MS-B86bl gives Ca₂CuGe₂Ni [P-4m2] a mean density of states in a window of roughly ±0.2 eV centred on EF of 0.550 states/eV per atom.
PBEsol+D3(BJ) predicts that CdMgP₂Sb₂Si₂ [C2] has a me* of 0.26 m0.
PBEsol+D3(BJ) predicts that ordered Mg₀.₅Hg₀.₅S [R-3m] (remark: without LO-TO splitting) has a maximum zone-center phonon frequency (no LO-TO splitting) of 394 1/cm.
DD-RSH-CAM predicts that AgF₆GeTl [P312] has a calculated min. direct gap of 8.191 eV.
PET-OMAD-S (machine-learned potential) predicts that KPt₂Se₃ [R-3m] has an atomic volume of 25.4 Å3/atom.
r²SCAN gives ordered Hf₀.₅Zr₁.₅Pd [P4mm] (pressure: 8 GPa) a mean density of states in a window of roughly ±0.2 eV centred on EF of 0.597 states/eV per atom.
N12 predicts that KNaTe [P-62m] has a calculated band-gap energy of 0.96 eV.
GGA-PBEsol predicts that SnTa [I4/mmm] has a mean density of states in a window of roughly ±0.2 eV centred on EF of 0.768 states/eV per atom, a mean magnitude of the group velocity on the Fermi surface of 3.978 10⁵ m/s, a direction-averaged ωp of 4.337 eV, an ab-plane unscreened plasma frequency of 4.956 eV, a ħω_p,c of 2.700 eV and a ρ0λ averaged over transport directions of 13.03 10⁻¹⁶ Ω m².
r²SCAN+D3(BJ) predicts that BaGa [R-3m] (+3% uniaxial strain along [11-20]) has a calculated band-gap energy of 0.00 eV.
r²SCAN predicts that CdGa₄P₄Se [R3m] (-1% [0001] uniaxial strain) has a length of lattice vector a of 3.914 angstrom, a unit-cell edge length c of 48.66 angstrom, a volumetric mass density of 4.585 g/cc, an avg. NN distance rNN of 2.381 angstrom, a shortest bond length from P to its first coordination sphere of 2.361 angstrom and a longest P bond length in the first coordination shell of 2.478 angstrom.
PET-OMAD-S (machine-learned potential) predicts that C₄Si₃Ti [Amm2] has a frequency of the lowest Γ-point optical mode (negative values denote imaginary frequencies) of 177.3 1/cm.
WC predicts that Cs₂SSe₄TeV₂ [P1] has a calculated band-gap energy of 0.00 eV.
rVV10 predicts that S₂SeTeTi₂ [P3m1] has a bulk modulus K of 39 GPa.
LDA predicts that TiZrSn2Sb2 [P4mm] (remark: without LO-TO splitting) has a maximum zone-center phonon frequency (no LO-TO splitting) of 236 1/cm.
rVV10 predicts that Cl₃IPt [C2/m] ((001) in-plane biaxial strain of +2.4%) has a length of lattice vector a of 11.40 angstrom, a cell parameter along the b axis of 7.834 angstrom, a unit-cell edge length c of 7.868 angstrom, a volumetric mass density of 5.528 g/cc, an avg. NN distance rNN of 2.455 angstrom and a shortest bond length from Cl to its first coordination sphere of 2.367 angstrom.
r²SCAN predicts that ordered Ga₀.₂Al₀.₈N [Immm] has a frequency of the lowest Γ-point optical mode (negative values denote imaginary frequencies) of 162.1 1/cm, a κl,avg (300 K) of 30.18 W/m·K and an average lattice thermal conductivity of the isotopically pure crystal at 300 K of 30.38 W/m·K.
SCAN predicts that ordered Ge₀.₅Si₀.₅O₂ [P222₁] (in the unit cell of SnSiO₄) has a calculated band-gap energy of 4.33 eV.
r²SCAN gives Ni₃Zn [Pm-3m] a frequency of the lowest Γ-point optical mode (negative values denote imaginary frequencies) of 186.7 1/cm.
r²SCAN gives BeSTe₄Zn₄ [I-4] a frequency of the lowest Γ-point optical mode (negative values denote imaginary frequencies) of 69.96 1/cm, a mean high-frequency relative permittivity of 7.248, a n_avg (long-wavelength limit, mean over directions) of 2.692 and an optical birefringence (extraordinary minus ordinary) of 0.013.
GGA-PBEsol predicts that Br₃Cl₃Cs₂Li₄ [I222] has a transverse wave speed cT in a polycrystalline solid of 1.666 km s⁻¹ and a Debye characteristic temperature from elastic data of 185.3 K.
GGA-PBEsol predicts that Cd₃Se₂Te [I-4m2] has a formation energy of -0.49 eV per atom.
GGA-PBEsol predicts that HfLiPbRh [F-43m] has an εs of 29.9.
AM05 gives AlInLa₆Zn₄ [I4/mmm] a mean density of states in a window of roughly ±0.4 eV centred on EF of 0.904 states/eV per atom.
rVV10 predicts that S₅SeTi₃ [R3] has a c33 of 44.08 GPa, a c44 of 12.49 GPa and a Poisson's ratio (Hill) of 0.237.
r²SCAN gives C₄Nb₂TaV [P3m1] a mean density of states in a window of roughly ±0.2 eV centred on EF of 0.632 states/eV per atom.
GGA-PBEsol predicts that Au₂IrMg₃ [P4/mmm] has an atomic volume of 16.3 Å3/atom.
HSE gives GaAl3P3N [Amm2] a me* of 0.23 m0.
r²SCAN predicts that H₅KNa₂Zn [Immm] has a me* of 0.37 m0.
r²SCAN gives BiO₆SbSr₂ [R-3] an orientationally averaged effective hole mass (harmonic average) of 1.058 m0 and a highest Γ-point phonon frequency of the simulation cell of 683.7 1/cm.
TASK gives CdNa₂Se₄Sn [I-4] an orientationally averaged effective hole mass (harmonic average) of 0.810 m0.
LDA predicts that BaRuFeO6 [P312] (remark: doubtful) has a mean density of states in a window of roughly ±0.2 eV centred on EF of 0.487 states/eV per atom, a near-EF spin polarization of -2.86 % and a maximum local spin moment of 1.518 μ_B.
r²SCAN+D3(BJ)-ATM predicts that Cs2ScLuS4 [P-3m1] has a me* of 0.61 m0.